DFT results

We ran ωB97M-V//ωB97X-D3(BJ) on the gas-phase dissociative electron attachment e⁻ + SnCl3(OH) → SnCl2(OH) + Cl⁻ (remark: not checked against measurements) and found that its thermochemical onset at 0 K is 0.02 eV.
We ran RPBE//r²SCAN+rVV10 on the reaction Ga(CH3)3(g) + NH2* → NH(Ga(CH3)2)* + CH4(g) (exchange with a surface group; the two bonds swap partners) at a surface Al atom on (0001) surface of AlN, hydrogen-terminated away from the reaction site (75% H coverage of the top-layer atoms, H bonded to a neighbouring Al, lateral cell area 1.00 nm²) (remark: not checked against measurements; the surface rearranged as it relaxed) and found that its binding energy before reaction (negative if bound) is 0.29 eV, its reaction energy from separated reactants to separated products is -0.73 eV, its reaction energy from separated reactants to adsorbed products, before desorption is -0.57 eV and its energy cost of desorbing the gaseous product from the surface is -0.15 eV.
We ran HSE06 on r²SCAN geometries on an O atom (bonded to 2 In and 2 Ga; to 2 In and 1 Ga without the defect; 3.00 Å from the defect) at an O vacancy holding one H (charge -1; as H on metal; the missing O was bonded to 2 Ga and 1 Zn; nearest metals Ga at 1.7 Å, Ga at 1.9 Å, Zn at 2.4 Å, Ga at 2.6 Å and Ga at 3.7 Å) in amorphous oxide with a metal composition of In:Ga:Zn = 2:1:1 (remark: such values missed their lab check; a learned potential made the glass; the structure isn't a minimum in HSE06; metals trap two of the electrons, and in HSE06 such forms are almost never as stable as charge +1) and found that its C_Q(¹⁷O) is 4.87 MHz.
When an O vacancy near the interface of HfO2 on Si(001) (0.3 Å into the amorphous HfO2 from interface 1, the upper (001) face of Si against HfO2, at a site bonded to 1 Hf + 2 Si) is calculated with HISS (remark: one site in one model; one charge is only metastable; the defect moves or rebonds away from this site; a nearby site is lower; the same calculation in HSE06 missed its lab check), the Et − Ev (+1/0), Si is -0.37 eV.
When H in an interstitial position neighboring substitutional Al on the Hf site (H_i–Al_Hf) in m-HfO2 (charge -1, spin 1/2, about C1 symmetry, nucleus: Al with 6 O at 1.87 to 2.13 Å, part of the defect, 4.24 Å from the atom with the most spin) is calculated with r²SCAN on HSE06 geometries (remark: this charge is never the stable one; the isotropic part lacks core polarization), the ²⁷Al isotropic hyperfine coupling constant is 0.45 MHz and the ²⁷Al dipolar hyperfine coupling b (A∥ = a_iso + 2b) is 0.10 MHz.
We ran PBEsol on Ca on Si's site in zinc-blende GeSi [F-43m] (ordered model, charge -2, Ca relaxed off the site) (remark: from a small supercell, whose images affect the defect strongly; rough, as an atom is too loosely held to be harmonic) and found that its longitudinal force constant between Ca and each of the 3 nearest Ge atoms neighboring it or its starting site is 4.2 eV/Å², its stretching constant k(Ca–Ge) for the 4th nearest Ge among atoms neighboring Ca or its starting site is 4.1 eV/Å² and its longitudinal force constant between Ca and each of the 3 nearest Si atoms neighboring it or its starting site is 1.1 eV/Å².
We ran HSE06-D3(BJ)//r²SCAN+rVV10 on the etch step (*Si)SiF3 + HF(g) → *SiH + SiF4(g) (HF breaking the last Si-Si back bond; once the site has reacted with 2 F2) on fluorine-terminated silicon (110) with one Si-F bond per top-layer atom (1.25 nm² supercell) (remark: not checked against measurements) and found that its binding energy of the reactant to the surface (negative if bound) is -0.18 eV.
We ran r²SCAN+rVV10//rev-vdW-DF2 on the O-transfer step from adsorbed OCHC(O)O to the Cu(111) surface, OCHC(O)O* → CHC(O)O* + O* (remark: the same calculation in rev-vdW-DF2 missed its lab check) and found that its activation energy from the adsorbed reactant is 1.63 eV.
When a Zn atom (bonded to 4 O at 1.93 to 2.07 Å) in amorphous InGaZnO4 of low density (4.75 g/cm³) (defect-free, quenched sample 3) is calculated with LAK on r²SCAN geometries (remark: such values missed their lab check; a learned potential made the glass), the ⁶⁷Zn C_Q is 18.4 MHz.
We ran PBEsol on r²SCAN geometries on In on Pt's site at the coherent twin boundary on (111) in Pt [Fm-3m] (remark: not checked against measurements) and found that its E_seg at the site nearest the fault plane, negative for binding is -0.048 eV and its minimum segregation energy among sites near the fault, negative if attractive is -0.069 eV.
We ran B2GP-PLYP-D3(BJ)//ωB97X-D3(BJ) on the gas-phase DEA reaction LaH2(OH) + e⁻ → LaH(OH)⁻ + H (remark: not checked against measurements) and found that its thermochemical onset at 0 K is 2.08 eV.
We ran RPBE on N_i at the Al3Sc(111)/Ru(0001) CSL interface (area per solute 0.87 nm², surface cell ratio 3:13, relative rotation 16.1°, residual Ru strain 2.7% / 2.7%) (remark: the same calculation in r2SCAN missed its lab check; an idealized interface, with no sites tried inside the Ru; the conductor would break within itself first) and found that its Rice-Wang change in cleavage work per impurity atom (negative when embrittling), impurity left on the Al3Sc side of the cleaved interface is 0.00 eV.